First-principles data

Task: estimate the TASK result for an O vacancy near the interface of amorphous La2O3 on amorphous SiO2 (2.4 Å into the amorphous La2O3 from interface 1) (remark: one site in one model; the glass itself may hold the carrier; the same calculation in HSE06 missed its lab check).
Answer: (0/-1) charge transition level above the VBM of amorphous La2O3 3.92 eV

Q: What does HSE06 hybrid DFT give for oxygen vacancy near the a-La2O3/a-HfO2 interface (a-HfO2 side, 1.2 Å from interface 2, local coordination 3 Hf + 1 La) (remark: one site in one model; a metastable level; the glass itself may hold the carrier; this method missed its lab check)?
A: The (+1/0) charge transition level above the VBM of amorphous La2O3 is 3.86 eV, the trap depth below the conduction band of amorphous La2O3, +1/0 transition is 0.86 eV, the (+1/0) charge transition level above the VBM of amorphous HfO2 is 4.61 eV and the trap depth below the conduction band of amorphous HfO2, +1/0 transition is 0.95 eV.